Simulation summary

According to ωB97M-V//r2SCAN+rVV10, the reaction GaCl3(g) → GaCl2* + Cl* (dissociative adsorption; GaCl2 goes to the Sb atom and Cl to the In atom) at two bonded surface atoms (bare In and bare Sb) on bare InSb(110) (surface supercell of 1.80 nm²) (remark: r2SCAN+rVV10 missed its lab check on barriers) has an activation barrier (from the adsorbed state) of 0.81 eV, a transition-state energy (relative to the separated reactants) of -1.26 eV and a reverse barrier of 0.43 eV. At the rev-vdW-DF2 on r2SCAN+rVV10 geometries level, the reaction Si-Si + H2S → Si-SH + H-Si of one molecule with one Si-Si bond in a-Si:H with 10 at.% H (H$_{12}$Si$_{108}$ model) (for one 2.41 Å bond taken as typical, between an attacked Si with 4 Si nearest neighbours and a leaving Si with 4, at 90°, 107° and 118° to the bond) (remark: barely checked against measurements; a learned potential made the glass; probably about 0.2 eV too low, to judge by coupled cluster on molecules) shows an activation barrier (from the molecule's lowest state beside the bond) of 1.23 eV. According to rev-vdW-DF2//r2SCAN+rVV10, the etch step (*Ge)2(*GeI)GeI + HCl(g) → (*Ge)2GeICl + *GeHI (HCl breaking the Ge-Ge dimer bond) on Ge(100)-(2×1), with one I on each dimer atom (1.28 nm² cell) (remark: r2SCAN+rVV10 missed its lab check on barriers) has an activation barrier (from the adsorbed state) of 1.90 eV, a transition-state energy (relative to the separated reactants) of 1.72 eV and a reverse barrier of 0.82 eV. According to rev-vdW-DF2//r2SCAN+rVV10, the ligand transfer F* + AlCl(CH3)2 → CH3* + AlFCl(CH3), which hands CH3 to a top Al atom (originally bonded to 3 O and 3 F; already with 1 CH3 in place of as many F) on fluorinated α-phase Al$_{2}$O$_{3}$(0001) with 15.3 F per square nanometre (cell area 1.37 nm²) (remark: r2SCAN+rVV10 missed its lab check on barriers; a lower path may exist; a surface atom is also pulled from its site; other bonds change too) has an activation barrier (from the adsorbed state) of 1.63 eV, a transition-state energy (relative to the separated reactants) of 1.24 eV and a reverse barrier (from the adsorbed products) of 0.96 eV.